DFT results

1. (10-10) surface of AlN with one NH2 group bonded to each outermost aluminum and one hydrogen atom to each outermost nitrogen, band of the antisymmetric N-C stretch of CH3 bonded to N (mixed with the skeletal bend at Hf bonded to five N; 2 modes per cell) at the reacting site after the step N-H* + Hf(NMe2)4 → N-Hf(NMe2)3* + HNMe2, computational cell 0.9 nm² in area: r²SCAN+rVV10 (remark: noisy force constants; the product may have lower forms) Cartesian spring constant between the bonded atoms along the internuclear axis 20.4 eV/Å², proportion of the band due to the named motion 60 %